Simulation summary

When orthorhombic strontium zirconate (SrZrO3) [Pnma, No. 62] (uniaxially strained by -3% along [010]) is calculated with GGA-PBEsol (remark: doubtful: two programs disagree under PBEsol), the hole mass (harmonic mean over directions) is 1.403 m_e.
When orthorhombic SnGe2N4 [Imma, No. 74] (biaxial ε∥ = -1%, (001) plane) is calculated with r2SCAN+rVV10, the hole mass (harmonic mean over directions) is 0.710 m_e, the energy relative to the unstrained cell is 2.692 meV/atom and the mean in-plane stress, positive in tension is -4.038 GPa.
We ran GGA-PBE on In2GaAlO6 [R3] (+3% uniaxial strain along [0001], other dimensions held) (remark: doubtful) and found that its hole mass (harmonic mean over directions) is 1.640 m_e.
We ran r2SCAN meta-GGA on tetragonal K2PbSnCl6 [P4/mmm, No. 123] and found that its hole mass (harmonic mean over directions) is 0.141 m_e.